With HSE06 on r2SCAN+rVV10 geometries, we obtain for Hf0.5Zr0.5O2 in the polar orthorhombic Pca2_1 structure with La replacing 6.25% and Ge replacing 3.12% of the cations, charge-balanced by vacancies on 1.56% of the O sites (stress-free, one quasi-random Zr15Hf14La2GeO63 cell, lowest unconstrained path found for polarization reversal in 32 formula units) (remark: not checked against measurements) a polarization switching barrier of 25.4 meV per formula unit.
Calculations on orthorhombic NiNbB (Cmcm) (r2SCAN structure, axes c < a < b) with r2SCAN + spin-orbit coupling yield an a-axis ρ₀λ figure of merit in the constant-mean-free-path approximation of 11.8 ×10⁻¹⁶ Ω m², a ρ₀λ product along b (constant mean free path approximation) of 31.0 ×10⁻¹⁶ Ω m², a ρ₀λ product along c (constant mean free path approximation) of 14.6 ×10⁻¹⁶ Ω m² and a resistivity scaling figure of merit ρλ (constant-λ approximation, from orientation-averaged σ) of 16.2 ×10⁻¹⁶ Ω m².
With ωB97M-V without VV10//ωB97X-D3(BJ), we obtain for gaseous AlH2(NMe2) (name: (dimethylamido)dihydridoaluminium) (remark: not checked against measurements) an orientationally averaged static electronic polarizability of 9.67 Å³.
With HSE06 on r2SCAN+rVV10 geometries, we obtain for polar orthorhombic (Pca21) Hf0.25Zr0.75O2 with uncompensated vacancies on 1.56% of the O sites (stress-free, one quasi-random Zr24Hf8O63 cell) (remark: not checked against measurements) a calculated electronic band gap (counting any defect levels) of 2.4 eV.